Compound, Space group, Functional, Tuned share of exact exchange at short range [%], Spread of the Wannier function that it's tuned on [Å²]
rhombohedral cesium hexafluorotantalate, "R-3, No. 148", an optimally tuned hybrid (PBE-based), 42.5, 0.62
monoclinic Nb(BO3)(TeO3), "P2_1, No. 4", an optimally tuned hybrid (PBE-based), 25.8, 0.98
monoclinic LiBaAsP6, "P2_1/m, No. 11", an optimally tuned hybrid (PBE-based), 27.2, 3.58
CsAsF6, R-3, an optimally tuned hybrid (PBE-based), 42.3, 0.80
Rb2MgH4, Pnma, an optimally tuned hybrid (PBE-based), 49.0, 3.93
orthorhombic Rb2Be2Si2O7, "Pnn2, No. 34", an optimally tuned hybrid (PBE-based), 37.0, 1.62
LiInP2Se6, P-31c, an optimally tuned hybrid (PBE-based), 34.2, 4.39
rhombohedral Mg2ZrTiO6, "R3, No. 146", an optimally tuned hybrid (PBE-based), 27.2, 1.00
Rb3SbS3, P213, an optimally tuned hybrid (PBE-based), 33.0, 3.98
tetragonal Cs2SnO2F2, "I4/mmm, No. 139", an optimally tuned hybrid (PBE-based), 24.6, 0.93
orthorhombic Be(NH2)Br, "C222_1, No. 20", an optimally tuned hybrid (PBE-based), 47.5, 2.14
cubic strontium lutetium oxide, "Fd-3m, No. 227", an optimally tuned hybrid (PBE-based), 28.7, 1.24